Simulation summary

Task: estimate the r2SCAN result for a sheet of Mo2S6W (in-plane strain: +3%, biaxial).
Answer: electron effective mass m* 0.33 mₑ

Task: estimate the PBEsol result for SrCaF4 [P4/mmm] (-3% biaxial strain in the (001) plane, other dimensions held).
Answer: electron effective mass m* 0.58 mₑ

Task: estimate the HSE06+D3 result for iodine(III) chloride [P-1, #2] (at 1.5 GPa) (remark: doubtful).
Answer: electron effective mass m* 0.55 mₑ

Q: What does LAK give for AlBi2ClS4 [C2/m, #12] (remark: doubtful)?
A: The electron effective mass m* is 0.46 mₑ.

Q: What does PBEsol give for Al6GaInSb8 [Cm, #8]?
A: The electron effective mass m* is 0.09 mₑ.

Task: estimate the optB88-vdW result for HfPtS2Se2 [Cm, #8].
Answer: electron effective mass m* 0.40 mₑ

Task: estimate the rVV10 result for C4H4TlI3N2 [P-1, #2] (+0.75% uniaxial deformation along [010]) (remark: doubtful).
Answer: electron effective mass m* 1.52 mₑ

Q: What does r2SCAN+D4 give for C6H18AlCl3N2 [Pnma, #62] (-1% uniaxial deformation along [100])?
A: The electron effective mass m* is 1.15 mₑ.

Q: What does r2SCAN+rVV10+SOC give for Al2BaGa2O7 [P63/m, #176] (at 6 GPa)?
A: The electron effective mass m* is 0.40 mₑ.

Q: What does HSE06 give for platinum(IV) fluoride [I41md, #109] (remark: doubtful: the cell's symmetry or starting geometry may have kept it from a lower structure)?
A: The electron effective mass m* is 6.85 mₑ.

Task: estimate the HLE17 result for Lu2InGaC2O2 [P3m1].
Answer: electron effective mass m* 0.40 mₑ

Task: estimate the r2SCAN+D3(BJ) result for C8H21NO4Se [P-1, #2] (remark: doubtful).
Answer: electron effective mass m* 2.14 mₑ

Task: estimate the r2SCAN result for K2PbCd2Te4 [C2/m].
Answer: electron effective mass m* 0.30 mₑ

Q: What does vdW-DF2 give for chalcopyrite silver aluminum disulfide [I-42d, #122] ([110], [001] shear strain component = +1.5%)?
A: The electron effective mass m* is 0.21 mₑ.

Q: What does SCAN give for magnesium antimonate [P-421m, #113]?
A: The electron effective mass m* is 0.24 mₑ.

Task: estimate the r2SCAN result for Al2Ga3P4Sb [Imm2, #44].
Answer: electron effective mass m* 0.22 mₑ

Task: estimate the HSE06+D3(BJ) result for C10H10Cl4N2Pt [C2/m, #12].
Answer: electron effective mass m* 2.46 mₑ

Q: What does MN15-L give for Pb2Se3TeZn2 [C2, #5]?
A: The electron effective mass m* is 0.41 mₑ.

Q: What does mBJ give for O3PbZn2 [Immm, #71]?
A: The electron effective mass m* is 0.77 mₑ.

Q: What does PBEsol give for CoH6LiNa2 [Fm-3m, #225]?
A: The electron effective mass m* is 0.86 mₑ.

Q: What does MS2 give for GeSi [I-4, #82] (remark: doubtful)?
A: The electron effective mass m* is 0.26 mₑ.

Q: What does MS2 give for CuAlSnSe4 [Imma]?
A: The electron effective mass m* is 0.15 mₑ.

Task: estimate the LDA result for Be2STe [I-42d] (remark: doubtful).
Answer: electron effective mass m* 0.34 mₑ

Task: estimate the LDA result for MgO3Pt [P6322, #182] (remark: doubtful).
Answer: electron effective mass m* 1.26 mₑ

Q: What does SG4 give for Pb4S13Sb6 [P1, #1] (at 0.5 GPa)?
A: The electron effective mass m* is 0.34 mₑ.

Task: estimate the HISS result for SrMg2NiF8 [P2/m] (remark: doubtful).
Answer: electron effective mass m* 3.96 mₑ

Q: What does HSE06+D3(BJ) give for PdPt5S12 [C2/m, #12] (+1.6% uniaxial deformation along [100])?
A: The electron effective mass m* is 0.34 mₑ.

Task: estimate the PBEsol+D3 result for elemental nitrogen [P-1, #2].
Answer: electron effective mass m* 1.42 mₑ

Q: What does SOGGA give for AgFPbTe [P4/nmm, #129]?
A: The electron effective mass m* is 0.25 mₑ.

Q: What does r2SCAN give for a sheet of indium(II) selenide (uniaxial strain of +1.6% parallel to the shortest primitive vector, no Poisson relaxation)?
A: The electron effective mass m* is 0.19 mₑ.

Task: estimate the BEEF-vdW result for Bi4LaO9Sc [Cm, #8].
Answer: electron effective mass m* 0.46 mₑ

Q: What does PBEsol give for LaNO2Ti [Pmma, #51]?
A: The electron effective mass m* is 0.53 mₑ.